With transition-state theory on rev-vdW-DF2//r2SCAN+rVV10, we obtain for the reaction Hf(NMe2)4 → HfC8H24N4(H)* (in which the surface's O-H bond parts, with what it took from the surface in brackets; Hf(NMe2)4 = tetrakis(dimethylamido)hafnium) at a full inhibitor layer of octylphosphonic acid (bound by OctPO3H2 + OH* → PC8H17O3* + H* + H2O; 5.0 per nm²) on a-HfO2 (6.7 OH/nm²) (at a gas pressure of 10 Pa, in a 1.19 nm² simulation cell) (remark: not checked against measurements; from a constrained structure, not a true saddle; one patch of a glass that a learned potential made; the reference layer relaxed to a lower form; with estimated vibrations) a log10 of the rate constant of the reaction from the adsorbed state in s⁻¹ (250 °C) of -92.8.